Simulation summary

Formula & Space group & System & Method & Remark & Result \\
\hline
In$_{4}$AgAuNi$_{2}$ & No. 10 & - & DFT-PBEsol & - & E$_{form}$ -0.10 eV/atom \\
MnCu$_{2}$SiSSe$_{3}$ & No. 8 & - & DFT (LDA) & - & largest single-site spin moment (m$_{max}$) 4.154 μ_B \\
Ba4Sn3Ge9 & Cm & +1.6% uniaxial strain along [001], other dimensions held & DFT-r2SCAN & - & average nearest-neighbor distance ⟨d$_{NN}$⟩ 2.829 Å; shortest Ba nearest-neighbour distance 3.390 Å; longest Ba bond length in the first coordination shell 4.353 Å \\
BaBF$_{5}$ & No. 31 & +0.5% isotropic strain within the (001) plane & PET-OMat-S+D3(BJ) (machine-learned potential) & - & volume 14.1 Å3/atom \\
LuSe$_{2}$ & No. 59 & -1.5% [100] uniaxial strain & DFT-HSE06 & - & calculated band-gap energy 0.00 eV \\
CdNiPt$_{4}$ & No. 123 & - & DFT (LDA) & - & elastic constant C$_{33}$ 312.5 GPa; elastic constant C$_{44}$ 94.64 GPa; largest single-site spin moment (m$_{max}$) 0.668 μ_B; orbital part of the moment on the most strongly magnetic element 0.002 μ_B; isotropic Poisson ratio (VRH) 0.357; polycrystalline longitudinal sound velocity 4.419 km s⁻¹ \\
YbNaO$_{2}$ & No. 166 & - & DFT-r2SCAN & - & volume 13.0 Å3/atom \\
Al$_{2}$PdIr$_{2}$FeTi$_{2}$ & No. 115 & - & WC & - & density of states within about 0.2 eV of the Fermi energy 0.471 states/eV per atom; spin polarisation in the vicinity of the Fermi level 29.39 %; largest single-site spin moment (m$_{max}$) 0.717 μ_B \\
SnTeS$_{4}$ & No. 2 & -1% isotropic strain within the (100) plane & r2SCAN+D3(BJ) & - & volume 23.6 Å3/atom \\
hydrogen bromide phase III & - & +2.4% isotropic strain within the (001) plane & DFT (LDA) & - & calculated band-gap energy 4.30 eV \\
Ni$_{7}$Ge & No. 187 & (0001) in-plane biaxial strain of +3.6%, no out-of-plane cell relaxation & DFT-PBEsol & - & density of states within about 0.2 eV of the Fermi energy 1.638 states/eV per atom; spin polarisation in the vicinity of the Fermi level -65.78 %; largest single-site spin moment (m$_{max}$) 0.636 μ_B; strain energy per atom 39.19 meV per atom; mean biaxial stress (tension positive) 14.69 GPa \\
MnScCsI$_{6}$ & No. 149 & +3% isotropic strain within the (0001) plane & WC & - & largest single-site spin moment (m$_{max}$) 4.413 μ_B \\
Pt3Ni3Zn2 & Pmmm & - & DFT-PBEsol & without LO-TO splitting & highest phonon wavenumber at q = 0 (without LO–TO splitting) 242 cm⁻¹ \\
Ca2CN2H2 & P-3m1 & on the lattice of Sr2CN2H2 & DFT-HSE06 & - & elastic Debye temperature θ$_{D}$ 427.8 K \\
AlMn$_{3}$B$_{4}$ & No. 47 & - & PET-OMat-S (machine-learned potential) & - & volume 8.4 Å3/atom \\
C$_{8}$H$_{6}$I$_{4}$ & No. 2 & - & DD-r2SCANH & - & calculated minimum direct band gap 4.340 eV \\